Simulation summary

Compound; Symmetry; Case; Method; Magnetic moment [μ_B/atom]
CaMnAsH; #129; at 10 gigapascals; HSE06; 0.6
Zr2TiCu3; P4/mmm; -; optPBE-vdW; 0.1
Sc₄HfTaCo₆ intermetallic; #139; -; AM05; 0.2
MnIn₂Al₆ intermetallic; #190; -; LDA; 0.3
Ag₃CoCu₆Al₂ intermetallic; #8; in the Ru₃CoCu₆Al₂ lattice; r²SCAN; 0.2
MnTiCl6; R-3; +3.38% shear strain between [11-20] and [0001]; DD-RSH-CAM; 0.6
Ta₃MnO₈ (tantalum manganese oxide); #8; in the V₃MnO₈ lattice; PBEsol; 0.3
ordered Hf₀.₅Zr₀.₅IrCoPb; #115; -; PBEsol+SOC; 0.2